DFT results

[DFT (PBEsol)] PtHgO2 (space group P2_1/c, No. 14): ΔHf = -0.4 eV/atom
[PET-OMat-S (machine-learned potential)] MoTiSe2Te2 (space group P3m1, No. 156) (remark: doubtful: it includes the strain energy of another functional's geometry): ΔHf = -0.6 eV/atom
[rSCAN] TaRe2 (space group I4/mmm, No. 139) (remark: doubtful: it includes the strain energy of another functional's geometry): ΔHf = -0.1 eV/atom
[DFT (LDA)] BaScIr6Si4 (space group P6/mmm, No. 191) (remark: doubtful: it includes the strain energy of another functional's geometry): ΔHf = -0.7 eV/atom
[DFT (r2SCAN)] Cd5HgS6 (space group P3m1, No. 156): ΔHf = -0.7 eV/atom
[PET-OMat-S (machine-learned potential)] Cu2ZnSiS4 (space group Pmn21): ΔHf = -0.6 eV/atom
[DFT (PBE)] CaCuP (space group P63/mmc) (remark: doubtful: it includes the strain energy of another functional's geometry): ΔHf = -0.9 eV/atom
[DFT (PBE)] In2Ga2As3P (space group P3m1, No. 156): ΔHf = -0.3 eV/atom
[PET-OMAD-S (machine-learned potential)] W3Ta2 (space group Fmmm, No. 69): ΔHf = 0.0 eV/atom
[DFT (PBE)] Hf2Sn2S3Se5, nanosheet (remark: doubtful: it includes the strain energy of another functional's geometry): ΔHf = -0.9 eV/atom
[DFT (PBEsol)] CdHgSSe (space group R3m) (remark: doubtful: it includes the strain energy of another functional's geometry): ΔHf = -0.4 eV/atom
[DFT (PBEsol)] chromium arsenate (space group Cmcm, No. 63) (remark: not the ground state): ΔHf = -1.5 eV/atom; vs expt.: CrAsO4 (phase not stated): formation enthalpy = -1062.1 kJ/mol, or -1.8347 eV/atom (298.15 K)
[PBE+U] LiNiNbO4 (space group P4_322, No. 95): ΔHf = -2.4 eV/atom
[DFT (PBE)] Cs3PBr6 (space group Fm-3m, No. 225): ΔHf = -1.3 eV/atom
[vdW-DF2] Ru2Ni3Zn (space group P4/mmm) (remark: doubtful: it includes the strain energy of another functional's geometry): ΔHf = 0.1 eV/atom
[PET-OMAD-S (machine-learned potential)] Ti2MoN3 (space group P-3m1): ΔHf = -1.4 eV/atom
[MACE-MPA-0 (machine-learned potential)] Zr2N2O (space group C2/m): ΔHf = -2.1 eV/atom
[DFT (LDA)] HfTi3O8 (space group C222) (remark: doubtful: it includes the strain energy of another functional's geometry): ΔHf = -3.5 eV/atom
[DFT (PBE)] Ag6AlAs (space group Pmm2, No. 25): ΔHf = 0.0 eV/atom
[DFT (PBEsol)] Tl2PbSnI6 (space group P4/mmm, No. 123) (remark: doubtful: it includes the strain energy of another functional's geometry): ΔHf = -0.6 eV/atom
[MACE-MPA-0+D3(BJ) (machine-learned potential)] Ruddlesden–Popper Ba3Sn2O7: ΔHf = -2.5 eV/atom
[SevenNet-0 (machine-learned potential)] PbSi6C5Ge2 (space group R3m, No. 160) (remark: doubtful: it includes the strain energy of another functional's geometry): ΔHf = 0.4 eV/atom
[MACE-MPA-0 (machine-learned potential)] Zn4ZrP2Sb2 (space group P4/mmm, No. 123): ΔHf = -0.2 eV/atom
[r2SCAN+rVV10] BaBi2Pb (space group P4/mmm, No. 123): ΔHf = -0.5 eV/atom